formula; symmetry; system; theory; result
Ni3GeO8; R-3m; (11-23) surface, no spin; r²SCAN; surface formation energy 1.59 J/m2
LiScSn3O8; No. 186; -; HSE06; net magnetic moment μ 0.00 Bohr magnetons per atom
Li5Cu(PO4)2; No. 11; -; r2SCAN+U; net magnetic moment μ 0.00 Bohr magnetons per atom
NiPd4In5; No. 123; compare: mixture; RPBE against the same mixture relaxed again; energy above the competing-phase mixture (RPBE) 32 meV/atom